Simulation summary

Compound & Space group & Case & Functional & Remark & Result \\
\hline
amorphous oxide with a metal composition of In:Ga:Zn = 4:1:1 & - & In atom (neighbours O at 2.05, 2.07, 2.12 and 2.26 Å; nearest metal Ga at 3.07 Å; 2.07 Å from the defect) at an O vacancy (charge +1; the missing O was bonded to 4 In; nearest metals In at 1.8 Å, In at 2.1 Å, In at 2.2 Å, In at 2.6 Å and In at 3.6 Å) & LAK on r2SCAN geometries & a learned potential made the glass; this form is never the stable one in HSE06 & N$_s$↑ − N$_s$↓ in the atom's PAW sphere 0.020 electrons; n$_p$↑ − n$_p$↓ within the atomic PAW sphere 0.027 electrons; d-projected spin population within the atomic PAW sphere 0.011 electrons \\
Ru(10-11) slab carrying adsorbed Ru(cyclo[C(CHCH$_3$)CHCHCHCH]) & - & - & rev-vdW-DF2 & - & shortest Ru(adsorbate)–Ru(surface) bond length 2.36 angstrom; nearest-neighbour C_ads–Ru_surf distance 2.16 angstrom; d(Ru–C) in the adsorbate 2.15 angstrom; longest C-C bond length in the adsorbate 1.52 angstrom \\
perovskite cell of 8 CaTiO$_3$ units with co-substitution of 1 Ti by Y and 1 O by F & - & lowest arrangement found, stress-free, space group P1, pseudocubic axes a ≤ b ≤ c & DFT (LDA) & the same calculation in PBEsol on the r2SCAN+rVV10 structure missed its lab check & ε$_∞$ along a 5.65; ε$_∞$ (E ∥ b) 5.64; clamped-ion dielectric constant in the c direction 5.43 \\
BaSn3 & P63/mmc & r2SCAN structure & HSE06 + Boltzmann transport with a constant mean free path & the same calculation in r2SCAN missed its lab check; so anisotropic that a polycrystal's value can lie far from the mean & weak-field ordinary Hall coefficient at 295 K with the magnetic field along the a axis -2.08 ×10⁻¹⁰ m³/C; R$_H$ (ordinary, B → 0, B ∥ c, T = 295 K, negative if electron-like) -11.4 ×10⁻¹⁰ m³/C; direction-averaged ordinary low-field Hall coefficient R$_H$ at 295 K (negative for electrons) -5.17 ×10⁻¹⁰ m³/C \\
gaseous HfH(vinyl)3⁺ & - & doublet, rearranged, cation of: hydridotrivinylhafnium & ωB97X-D3(BJ) & - & ZPVE 3.659 eV \\
fluorine-passivated α-Al$_2$O$_3$(0001) with 15.3 fluorine atoms per nm² & - & reaction AlI2* + F* + SiI4(g) → AlI3* + SiFI3(g) at a top Al atom (originally bonded to 3 O and 3 F), 1.37 nm² cell & RPBE//r2SCAN+rVV10 & not checked against measurements & reaction energy of ligand uptake 0.23 eV \\
Al2O3 on As-terminated In0.5Ga0.5As(001) & - & As dangling bond (backed by one Al, one Ga and one In) (charge -1; 0.8 Å into the In0.5Ga0.5As from the interface; nearest its centre are As at 0.0 Å, Ga at 2.5 Å and Al at 2.5 Å) in a stack & PBEsol on HSE06 geometries & atoms' shifts narrowly missed their lab check; one small model of the interface; the alloy is an ordered stand-in & initial-state As 3d XPS shift produced by the defect at a single atomic site 4.0 Å from its center -0.22 eV; initial-state Al 2p XPS shift produced by the defect at a single atomic site 4.0 Å from its center -0.18 eV; initial-state Al 2p XPS shift produced by the defect at a single atomic site 4.1 Å from its center -0.18 eV; initial-state O 1s XPS shift produced by the defect at a single atomic site 4.1 Å from its center -0.26 eV; initial-state As 3d XPS shift produced by the defect at a single atomic site 4.1 Å from its center -0.25 eV \\
host Hf-O bond close to the interface of an amorphous HfO$_2$ film on amorphous InGaZn$_4$O$_7$ & - & 1.7 Å into the amorphous HfO2 from interface 2, total charge 0, reaction: among the atoms of Hf-O + HF, a step that breaks In-F, Zn-F, Hf-O, Hf-O and O-H and forms Zn-O, O-H, Hf-F and Hf-F & HSE06 + transition-state theory with a kT/h prefactor & one path at one site in one model; a more direct path may be much lower; not checked against measurements & base-10 logarithm of the zero-point-corrected forward rate in s⁻¹ at 125 °C -13.0; base-10 logarithm of the zero-point-corrected forward rate in s⁻¹ at 400 °C -2.2; log10 of the backward rate constant in s⁻¹, including ZPE correction, at 125 °C 0.1; log10 of the backward rate constant in s⁻¹, including ZPE correction, at 400 °C 5.6 \\
structural model 4 of SiO$_2$ on (001)-oriented Si & - & Si dangling bond (backed by three Si, a centre of the Pb family) (charge 0; spin moment 1 μB; 1.3 Å into the Si from the interface; nearest its centre are Si at 0.0 Å, Si at 2.3 Å and Si at 2.3 Å) in a stack & PBEsol on HSE06 geometries & atoms' shifts narrowly missed their lab check; one small model of the interface & average initial-state Si 2p BE shift due to the defect for 3 atoms 3.8 Å from its center 0.00 eV; initial-state O 1s XPS shift produced by the defect at a single atomic site 3.8 Å from its center 0.01 eV; average initial-state Si 2p BE shift due to the defect for 4 atoms 3.9 Å from its center 0.01 eV; initial-state O 1s XPS shift produced by the defect at a single atomic site 4.1 Å from its center -0.01 eV \\
cyclo[CCH(O)CHCHCHCH] surface species on rhodium (211) & - & - & r2SCAN+rVV10//rev-vdW-DF2 & the same calculation in rev-vdW-DF2 missed its lab check; the slab's lower magnetic state isn't used & E$_{form}$ (ref. H$_2$O(g), CH$_4$(g), H$_2$(g)) 6.11 eV \\
methylated amorphous SiO2 (a model of SiOCH), with 2.8 Si-CH3 and 1.4 OH per nm² & - & reaction OH* + HCOOH → O2CH* + H2O, 1.45 nm² cell, gas at 10 Pa & transition-state theory on r2SCAN+rVV10 & not checked against measurements; one patch of a glass that a learned potential made; the slab may have a lower form & activation energy from the local Arrhenius slope for gaseous product desorption at 250 °C 0.27 eV; base-10 logarithm of the Arrhenius A factor for release of the gaseous product from the surface, in s⁻¹, at 250 °C 14.9; log10(k$_{des}$/s⁻¹) of the gaseous product at 250 °C 12.2 \\
a-Si$_3$N$_4$ slab terminated by NH$_2$ (4.3 nm⁻²) and NH (4.3 nm⁻²) & - & reaction N-H* + Hf(NMe2)4 → N-Hf(NMe2)3* + HNMe2 (Hf(NMe2)4 = tetrakis(dimethylamido)hafnium) at a full inhibitor layer of trichloro(propyl)silane (bound by Si(nPr)Cl3 + H* → SiC3H7Cl2* + HCl; 2.6 per nm²), 1.16 nm² cell & r2SCAN+rVV10 & an unconfirmed saddle; one patch of a glass that a learned potential made; the slab has a lower form & reacting H-N distance at the transition state, shortest of 4 1.01 angstrom; transition-state H···N separation, maximum of 4 reacting pairs 2.33 angstrom; shorter active Hf-N distance in the transition state 2.20 angstrom; longer reacting Hf-N distance at the transition state 3.37 angstrom \\
thermal ALD cycle ScBr$_3$ → purge → Al(CH$_3$)$_3$ → purge for Al$_3$Sc on the Al/Sc-terminated (111) surface of Al$_3$Sc & - & doses: 10 Pa for 2 s then 100 Pa for 10 s, with 5 s purges & a mean-field microkinetic model on r2SCAN+rVV10//rev-vdW-DF2 (worse than guessing on published processes) & this model missed its lab check; saturation is unsure, as dense layers rebuild the surface; no growth of Al3Sc, with solid C favoured; that may be false, as this functional puts deposition too far uphill; the co-reactant alone keeps depositing its own metal & net Al atom uptake per ALD cycle at 300 °C 0.73 atoms/nm²; net Sc atom uptake per ALD cycle at 300 °C 0.00 atoms/nm² \\
rutile-structured TiO$_2$ with 1 magnesium substituted for titanium and 1 missing oxygen atom per 8 formula units & - & lowest arrangement found, (001) film at -2% biaxial strain, space group Cm, the ideal rutile cell's axes a ≤ b, single domain at 0 K and fixed strain & DFT-PBEsol & the same calculation in r2SCAN+rVV10 missed its lab check; the cell is polar, so this may be a frozen ferroelectric's response; r2SCAN+rVV10 missed a lab check of how strain shifts anatase's soft mode; undoped rutile TiO2 comes out much too soft & induced out-of-plane polarisation at a field of 1 MV/cm, in the softer sense 9.31 μC/cm2; out-of-plane energy storage density at 1 MV/cm (softer polarity) 4.55 J/cm³ \\
gas-phase dissociation GaMe2(NH3) → GaMe(NH3) + CH3 & - & - & B2GP-PLYP-D3(BJ)//ωB97X-D3(BJ) & not checked against measurements & BDE(0 K) 1.62 eV \\
2×1-reconstructed clean Si(001) surface at −3.0% biaxial in-plane strain & - & reaction Ga (adatom) + Si (top layer) → Ga (top layer) + Si (adatom) (an adatom's exchange into the top layer), 2.22 nm² cell & RPBE//r2SCAN+rVV10 & not checked against measurements; a bare dimer is flat rather than buckled in some state & energy of the products relative to the reactants 0.73 eV \\
a-InGaZnO$_4$ at a low density of 4.75 g/cm³ & - & Zn atom (bonded to 4 O; 3.88 Å from the defect) at interstitial H (charge +1; as a hydroxyl; nearest metals In at 2.6 Å, In at 2.6 Å, In at 3.0 Å, Ga at 3.0 Å and Zn at 3.3 Å) & LAK on r2SCAN geometries & such values missed their lab check; a learned potential made the glass & ⁶⁷Zn NMR quadrupolar coupling parameter C_Q -27.1 MHz \\
the gas-phase reaction ReO3(NH2) → ReO3 + NH2 & - & - & ωB97M(2)//PBE0-D3(BJ) & not checked against measurements & ΔH$_{diss}$(298 K) of the bond 388.8 kJ/mol \\
aqueous cleavage of the Si-O bond of Si(OH)3-OB(OH)3⁻ (a cluster model of borosilicate glass) by F⁻ & - & 3 further explicit waters, etchant at 1 mol/L, an alternative to the lowest path found, associative path & LC-ωPBE-D3(BJ)/SMD//B3LYP-D4 & this method missed its lab check; continuum solvation is poor at so high a charge & Gibbs free energy barrier at 25 °C (largest rise from the reactants or any preceding minimum) 93.5 kJ/mol \\
AgSbTe2 & R-3m & r2SCAN structure & DFT-PBEsol & without dispersion, so weakly bound layers or chains may lie too far apart; the lattice has imaginary phonons at 295 K in one or more functionals & G/A (ballistic) across (0001) 0.247 ×10¹⁵ S/m²; G/A (ballistic) across (10-10) 0.248 ×10¹⁵ S/m²; G/A (ballistic) across (11-20) 0.246 ×10¹⁵ S/m²; G/A (ballistic) across (10-11) 0.242 ×10¹⁵ S/m² \\
C & Fd-3m & Co migration by the interstitial mechanism, path: the lowest for long-range travel, charge 0 & DFT (r2SCAN) & a rival form or path lies close; this method missed its lab check & migration energy E$_m$ at ΔV/V$_0$ = -1.5% (hydrostatic) 0.382 eV; migration energy E$_m$ at ΔV/V$_0$ = +1.5% (hydrostatic) 0.437 eV; activation energy for migration in the most favorable orientation, (001) biaxial strain of -2% 0.292 eV; activation energy for migration in the most favorable orientation, (001) biaxial strain of +2% 0.425 eV; lowest migration barrier over all orientations with uniaxial stress along [110] giving -1% strain 0.290 eV; lowest migration barrier over all orientations with uniaxial stress along [110] giving +1% strain 0.304 eV \\
aqueous Si-F hydrolysis on post-halogen-etch Si (SiH$_2$(SiH$_3$)-F cluster) with H$_3$O⁺ as the acid & - & 3 further explicit waters, etchant at 1 mol/L, associative path & DLPNO-CCSD(T)/CBS//B3LYP-D4 plus ωB97M-V/SMD solvation & this method missed its lab check; the change with temperature is unreliable; probably too high, as the hydronium must stay beside the bond & log10 of the pseudo-first-order Eyring rate constant per bond in s⁻¹ at 80 °C and 1 mol/L etchant -0.6; log10 of the pseudo-first-order Eyring rate constant per bond in s⁻¹ at 160 °C and 1 mol/L etchant 0.3 \\
bare Si(100) with tilted surface dimers in a p(2×2) arrangement & - & etch step (*Si)2(*SiF)SiF → the surface without it + SiF2(g) (SiF2 leaving, with its neighbour's F; once the site has reacted with 1 F2), 1.18 nm² cell & rev-vdW-DF2//r2SCAN+rVV10 & not checked against measurements; for the first to leave a perfect terrace; it's only for a move to another site; its electronic state is in doubt; other bonds change too & reaction energy with the products still adsorbed 2.75 eV \\
bulk SnO$_2$ (P42/mnm) in which Nb substitutes for 4.17 mol% of the Sn (dopant density 1.1×10²¹ cm⁻³) & - & periodic array of neutral dopants, at the undoped r2SCAN lattice, no spin-orbit coupling & DFT (r2SCAN) & not checked against measurements; dopant states pin the Fermi level, so the carrier count is an estimate & mean energy of the second-lowest majority-spin Nb d level in the conduction band (above the valence band edge) 4.01 eV; bottom of the second-lowest majority-spin Nb d level in the conduction band (above the valence band edge) 3.74 eV; top of the second-lowest majority-spin Nb d level in the conduction band (above the valence band edge) 4.24 eV; filling of the second-lowest majority-spin Nb d level in the conduction band 0.0 %; share on Nb of the second-lowest majority-spin Nb d level in the conduction band 70 % \\